According to optPBE-vdW, hexagonal CdSrSi in P6<sub>3</sub>/mmc has a formation enthalpy of -0.38 eV per atom.

At the PBEsol level, TiCu3Zn4 in P4/mmm shows a formation enthalpy of -0.11 eV per atom.